Simulation summary

orthorhombic Li$_2$O (010) (Pnma), 7.7 Å slab by PBEsol+D3 (remark: doubtful: it includes the strain energy of another functional's geometry) -> surface energy 1.39 J/m²
cubic ZrRhAs (110) (F$\bar{4}$3m), 10.7 Å slab by DFT (LDA) (remark: doubtful: it includes the strain energy of another functional's geometry) -> surface energy 2.02 J/m²
orthorhombic Li$_3$ClI$_2$ (100) (Imm2), 8.6 Å slab by DFT-r2SCAN -> surface energy 0.16 J/m²
orthorhombic PdNiGeSi (100) (Pmn2$_1$), 10.0 Å slab by DFT-r2SCAN -> surface energy 1.41 J/m²
CrIrGa2 (Fm-3m), (110) surface, 6.4 Å film by DFT-r2SCAN (remark: doubtful: it includes the strain energy of another functional's geometry) -> surface energy 1.18 J/m²
cubic ZrAuZn$_2$ (110) (F$\bar{4}$3m), 11.4 Å slab by DFT-HSE06 (remark: doubtful: it includes the strain energy of another functional's geometry) -> surface energy 1.25 J/m²
monoclinic InGaTe$_3$ (010) (P2$_1$/c), 8.1 Å slab by MS1 (remark: doubtful: it includes the strain energy of another functional's geometry) -> surface energy 0.11 J/m²
tetragonal Ni$_4$Cu$_3$ (100) (I4/mmm), 6.2 Å slab by EAM (force field) -> surface energy 2.86 J/m²
LaRhPF (P4/nmm), (100) surface, 3.9 Å film by DFT-HSE06 (remark: doubtful: it includes the strain energy of another functional's geometry) -> surface energy 0.95 J/m²
monoclinic HfNbNiSi$_2$ (010) (C2/m), 3.8 Å slab by DFT-PBEsol -> surface energy 2.54 J/m²
PtSeTe (P21/m), (010) surface, 9.8 Å film by DFT-HSE06 (remark: doubtful: it includes the strain energy of another functional's geometry) -> surface energy 0.90 J/m²
rhombohedral Co$_2$ZnSn$_4$ (10$\bar{1}$1) (R$\bar{3}$m), 10.8 Å slab by DFT-r2SCAN -> surface energy 0.95 J/m²
orthorhombic Nd$_2$Ni$_2$Al (100) (Immm), 4.1 Å slab by DFT-PBEsol -> surface energy 1.21 J/m²
orthorhombic V$_3$C$_2$ (010) (Cmcm), 13.9 Å slab by DFT-PBEsol -> surface energy 4.10 J/m²
hexagonal Y$_3$Pd$_2$Sn$_3$ (10$\bar{1}$0) (P$\bar{6}$2m), 6.5 Å slab by DFT-HSE06 (remark: doubtful: it includes the strain energy of another functional's geometry) -> surface energy 1.34 J/m²
rhombohedral Y$_3$C$_2$ (11$\bar{2}$0) (R$\bar{3}$m), 5.4 Å slab by DFT-r2SCAN -> surface energy 1.60 J/m²
monoclinic TiCu$_3$O$_4$ (010) (Cm), 5.9 Å slab by DFT-PBEsol -> surface energy 0.46 J/m²
rhombohedral ZnGaAsS (11$\bar{2}$0) (R3m), 13.7 Å slab by DFT-r2SCAN -> surface energy 0.60 J/m²
antifluorite Mg$_2$Si (111), 7.3 Å slab by SevenNet-l3i5 (machine-learned potential) -> surface energy 0.47 J/m²
tetragonal Ti$_2$ZnAl (110) (P4/mmm), 7.9 Å slab by MS1 (remark: doubtful: it includes the strain energy of another functional's geometry) -> surface energy 1.84 J/m²
MgRuCoSi (F-43m), (110) surface, 6.2 Å film by DFT-HSE06 (remark: doubtful: it includes the strain energy of another functional's geometry) -> surface energy 2.00 J/m²
Th2N2S (P-3m1), (11-20) surface, 12.0 Å film by CHGNet 0.3.0 (machine-learned potential) -> surface energy 0.68 J/m²
Nb2Ni2GeSi (Pmc21), (010) surface, 14.2 Å film by DFT-r2SCAN -> surface energy 2.45 J/m²
tetragonal ZrNi$_2$Si$_2$ (100) (I4/mmm), 5.6 Å slab by vdW-DF-cx (remark: doubtful: it includes the strain energy of another functional's geometry) -> surface energy 2.71 J/m²
monoclinic NaO$_2$Cl (100) (C2/c), 5.8 Å slab by DFT-r2SCAN -> surface energy 0.23 J/m²
orthorhombic Ni$_2$B (001) (Pnma), 9.3 Å slab by MS1 (remark: doubtful: it includes the strain energy of another functional's geometry) -> surface energy 2.44 J/m²
hexagonal Ba$_2$SrAu$_6$ (10$\bar{1}$0) (P6/mmm), 7.1 Å slab by r2SCAN+SOC (remark: doubtful: it includes the strain energy of another functional's geometry) -> surface energy 0.76 J/m²
orthorhombic Ta$_3$WMo$_2$ (100) (Cmmm), 9.2 Å slab by DFT-HSE06 (remark: doubtful: it includes the strain energy of another functional's geometry) -> surface energy 2.85 J/m²
tetragonal UAsS (100) (I4/mmm), 7.6 Å slab by DFT-PBEsol -> surface energy 1.07 J/m²
Heusler TiCo$_2$Si (110), 8.0 Å slab by DFT-r2SCAN -> surface energy 2.43 J/m²
orthorhombic La$_2$CuSn$_6$ (010) (Amm2), 8.9 Å slab by DFT-PBEsol -> surface energy 0.86 J/m²
monoclinic Zr$_2$IrP (001) (P2$_1$/m), 7.1 Å slab by DFT-HSE06 (remark: doubtful: it includes the strain energy of another functional's geometry) -> surface energy 1.85 J/m²